Task: estimate the r2SCAN+rVV10 result for a single Y adatom on bare MgO(100).
Answer: shortest adatom–O bond length at the global-minimum site 2.11 Å, adsorption height at the most stable site, measured from the clean surface's topmost atom 2.40 Å, Bader charge in the most favourable adsorption site 0.13 e and absolute Hirshfeld spin moment of the adatom at its most stable site 0.73 μ_B